Simulation summary

With PET-OMat-S (machine-learned potential), we obtain for GaAlAsN [No. 25] an atomic volume of 17 Å³/atom.